Computed values

According to DFT-LDA, a Ni2KSb2P2(100) slab in Immm, orthorhombic (9.4 Å film) (remark: doubtful: it includes the strain energy of another functional's geometry) has a surface energy of 1.0 J/m².

According to GGA-PBEsol, a LiRbSe(100) slab in P4/nmm, tetragonal (11.4 Å film) has a surface energy of 0.4 J/m².

At the HSE level, a Cu2BaSi(100) slab in Pmmn, orthorhombic (8.3 Å film) (remark: doubtful: it includes the strain energy of another functional's geometry) shows a surface energy of 0.8 J/m².

At the HSEsol level, a GaIn2P2As(100) slab in I-4m2, tetragonal (6.1 Å film) (remark: doubtful: it includes the strain energy of another functional's geometry) shows a surface energy of 0.8 J/m².